CoNi2Si4 (R-3m), on the lattice of PtNi2Si4 by PBEsol => bulk modulus B 128 GPa